crystal  theory  result
AlN(101̄0) deposited on CsAgO(110)  r²SCAN+rVV10 with HSE06 band edges  E_v(AlN) - E_v(CsAgO) 1.53 eV; E_c(AlN) - E_c(CsAgO) 4.45 eV
SnO₂(110) deposited on Y₆WO₁₂(011̄2), lattice match 2  r²SCAN+rVV10 with HSE06 band edges  E_v(SnO₂) - E_v(Y₆WO₁₂) -0.0998 eV; E_c(SnO₂) - E_c(Y₆WO₁₂) -1.66 eV
Fm-3m RbCl(100) on Pbam Ca2SnO4(010), fit 3  r²SCAN+rVV10 with HSE06 band edges  E_v(RbCl) - E_v(Ca₂SnO₄) -1.23 eV; E_c(RbCl) - E_c(Ca₂SnO₄) 0.591 eV
B₆P(101̄1) deposited on cubic C(110)  r²SCAN+rVV10 with HSE06 band edges  E_v(B₆P) - E_v(C) -0.643 eV; E_c(B₆P) - E_c(C) -2.75 eV
F-43m ZnTe(110) on Fm-3m RbH(110), fit 3  r²SCAN+rVV10 with HSE06 band edges  E_v(ZnTe) - E_v(RbH) 1.93 eV; E_c(ZnTe) - E_c(RbH) 0.0639 eV
FeP₂(101) deposited on Bi₂MoO₆(110)  r²SCAN+rVV10 with HSE06 band edges  E_v(FeP₂) - E_v(Bi₂MoO₆) 1.83 eV; E_c(FeP₂) - E_c(Bi₂MoO₆) 0.399 eV
NaCl(100) deposited on KNbO₃(100)  r²SCAN+rVV10 with HSE06 band edges  E_v(NaCl) - E_v(KNbO₃) -0.795 eV; E_c(NaCl) - E_c(KNbO₃) 2.60 eV
trigonal SiO₂(101̄0) deposited on MgSiN₂(010)  r²SCAN+rVV10 with HSE06 band edges  E_v(SiO₂) - E_v(MgSiN₂) -2.45 eV
ZnTe(110) deposited on AgGaS₂(101)  r²SCAN+rVV10 with HSE06 band edges  E_v(ZnTe) - E_v(AgGaS₂) 0.636 eV; E_c(ZnTe) - E_c(AgGaS₂) 0.399 eV
NaHF₂(112̄0) deposited on SrNiF₆(112̄0)  r²SCAN+rVV10 with HSE06 band edges  E_v(NaHF₂) - E_v(SrNiF₆) 0.602 eV; E_c(NaHF₂) - E_c(SrNiF₆) 6.18 eV
LaSeF(101̄0) deposited on MgO(100)  r²SCAN+rVV10 with HSE06 band edges  E_v(LaSeF) - E_v(MgO) 1.28 eV; E_c(LaSeF) - E_c(MgO) -2.96 eV
Pm-3m KMgF3(100) on Fm-3m SrF2(110)  r²SCAN+rVV10 with HSE06 band edges  E_v(KMgF₃) - E_v(SrF₂) 0.592 eV; E_c(KMgF₃) - E_c(SrF₂) 1.32 eV